Calculated properties

* InAlS3 in Cm, sheet, 3 layers: PBE+D3(BJ) mean distance to the nearest neighbour 2.398 Å, height between the outermost atoms 23.76 Å, mean spacing of the layers 8.930 Å
* wurtzite Si$_{0.5}$Ge$_{0.5}$, As substituting for Ge (As$_{\mathrm{Ge}}$), 25% As: DFT-LDA (remark: doubtful) net spin moment of the cell 0.066 μB, largest spin moment on one atom 0.013 μB
* chalcopyrite LiGaTe$_2$ in I$\bar{4}$2d, Ge substituting for Ga (Ge$_{\mathrm{Ga}}$), 1 in 10: DFT-LDA computed widest gap near the Fermi level 0.793 eV, computed gap between filled and empty levels 0.066 eV [experiment: undoped LiGaTe2 (chalcopyrite, I-42d): band gap 2.41 eV (single crystal, 298 K)]
* ilmenite NiTiO$_3$ in R$\bar{3}$, (0001) surface plane, 9.2 Å film: r²SCAN ionization potential 5.45 eV
* L10 IrV in P4/mmm, (110) surface plane, 9.6 Å film: GGA-PBEsol surface energy 3.32 J/m2
* rhombohedral Sb2 Te3 in R$\bar{3}$m, isolated sheet, 1 layer: DFT-LDA ionization potential 5.18 eV
* CdZnTe2 in I-42d, (110) surface, 6.7 Å film: HSE ionization potential 5.72 eV
* monoclinic Cd1 Mg2 O1 S3 Zn1 in Pm: GGA-PBEsol (remark: doubtful) static dielectric constant 8.6
* monoclinic ordered W$_{0.5}$Mo$_{0.5}$Si$_2$ in C2/m: GGA-PBE (remark: doubtful: it includes the strain energy of another functional's geometry) formation energy -0.39 eV/atom
* tetragonal Al2 Cu1 Ni1 in P4/mmm, Pt substituting for Ni (Pt$_{\mathrm{Ni}}$), 12.5% Pt: GGA-PBEsol lattice constant a 2.913 Å, lattice constant c 5.878 Å, mean distance from the doped site to its 8 nearest neighbours 2.557 Å, change in volume per atom 1.607 %
* HfZrS4 in C2/m, sheet, 1 layer: HSE computed smallest direct gap 1.941 eV
* rhombohedral Ni1 Pd1 Si4 in R$\bar{3}$m, (11$\bar{2}$0) surface plane, 3.9 Å film: SevenNet-0 (machine-learned potential) surface energy 0.77 J/m2